{"compound": "amorphous phase of In-Ga-Zn-O with 5:1:3 cation stoichiometry", "system": "O atom (bonded to 2 In and 2 Zn; 3.08 Å from the defect) at an O vacancy holding one H (charge -1; as H on metal; the missing O was bonded to 2 In, 1 Ga and 1 Zn; nearest metals Ga at 1.8 Å, In at 2.1 Å, In at 2.2 Å, Zn at 2.2 Å and In at 3.5 Å)", "method": "r2SCAN meta-GGA", "remark": "not checked against measurements; a learned potential made the glass; it may ionize in a larger cell; metals trap two of the electrons, and in HSE06 such forms are almost never as stable as charge +1; without the cell's charged background, about 0.2 eV higher per unit of positive charge; with the core hole its sign may differ", "O 1s binding energy shift without final-state effects, relative to the O average in the defect-free film [eV]": -0.31, "defect-induced initial-state shift in the O 1s binding energy of the same atom [eV]": -0.12}
{"compound": "amorphous Ga-Zn oxide (Ga:Zn = 1:2)", "system": "Zn atom (bonded to 4 O; 3.29 Å from the defect) at an O vacancy holding one H (charge +1; as H on metal; the missing O was bonded to 3 Ga; nearest metals Ga at 1.8 Å, Ga at 1.9 Å, Ga at 2.5 Å, Zn at 3.4 Å and Zn at 3.6 Å)", "method": "r2SCAN meta-GGA", "remark": "not checked against measurements; a learned potential made the glass; includes a lasting rearrangement of the glass; without the cell's charged background, about 0.2 eV higher per unit of positive charge; with the core hole its sign may differ", "Zn 1s binding energy shift without final-state effects, relative to the Zn average in the defect-free film [eV]": 0.05, "defect-induced initial-state shift in the Zn 1s binding energy of the same atom [eV]": -0.21}
{"compound": "aqueous cleavage of the Si-O bond of Si((CH2)3NH2)(OH)2-OSiH3 (a cluster model of a low-k film or a silane's monolayer) by water (helped by H3PO4)", "system": "plus 3 explicit H2O, etchant conc. 1 M, proceeding associatively", "method": "LC-ωPBE-D3(BJ)/SMD//B3LYP-D4", "remark": "this method missed its lab check; the change with temperature is unreliable", "log₁₀(k_TST/s⁻¹) per bond (80 °C, [etchant] = 1 M)": 3.1, "log₁₀(k_TST/s⁻¹) per bond (160 °C, [etchant] = 1 M)": 4.8}
{"compound": "amorphous phase of In-Ga-Zn-O with 1:4:1 cation stoichiometry", "system": "Ga atom (neighbours O at 1.94, 1.95, 1.99, 2.13 and 2.14 Å; H at 1.66 Å; nearest metal Zn at 2.63 Å; 1.66 Å from the defect) at an O vacancy holding two H (charge 0; as two H on metals; the missing O was bonded to 3 Ga and 1 Zn; nearest metals Ga at 1.7 Å, Ga at 2.0 Å, Ga at 2.4 Å, Zn at 2.7 Å and Ga at 3.5 Å)", "method": "LAK on r²SCAN geometries", "remark": "such values missed their lab check; a learned potential made the glass", "gallium-71 quadrupolar coupling C_Q [MHz]": -18.6, "electric-field-gradient (EFG) asymmetry η": 0.46}